Formula, Space group, Case, Theory, Phonon frequency below which 50% of the heat is carried for a grain size of 100 nm [cm^-1], Phonon frequency below which 90% of the heat is carried for a grain size of 100 nm [cm^-1]
AgLaSe2, P2_1/c, evaluated at temperature T = 300 K, r²SCAN+rVV10, 33, 112
hexagonal ZnRbF3, P6_3/mmc, evaluated at temperature T = 300 K, r2SCAN, 54, 167
AlFeSr2O6, P4/mmm, evaluated at temperature T = 600 K, r²SCAN+U, 117, 397
Ca5Ge2P6, Pbam, evaluated at temperature T = 300 K, r2SCAN, 81, 174
Ni2ZnO4, I4_1/a, evaluated at temperature T = 600 K, r²SCAN+U, 97, 261
icosahedral boron arsenide (B6As), -, evaluated at temperature T = 600 K, r2SCAN, 196, 449
δ-GeS2, -, evaluated at temperature T = 300 K, r²SCAN+rVV10, 39, 127
Ba2HfZrO6, Fm-3m, at 300 K, r2SCAN, 127, 298
BaSrMg2Si2, P4mm, at 300 K, r2SCAN, 57, 186
AlSr2O3F, P4/nmm, evaluated at temperature T = 600 K, r2SCAN, 110, 492
GaScMgO4, Imma, evaluated at temperature T = 300 K, r2SCAN, 125, 290
Sb2AsSe2, C2/m, at 600 K, r²SCAN+rVV10, 36, 89